{"compound": "chalcopyrite BeSnAs₂", "system": "(110) surface plane", "method": "r2SCAN", "molecular adsorption energy of H₂S with the functional used [eV]": -0.82}
{"compound": "Ag2CdGeTeS3", "space_group": "Cm", "system": "(010) surface", "method": "r2SCAN+rVV10", "molecular adsorption energy of H₂S with the functional used [eV]": -0.88}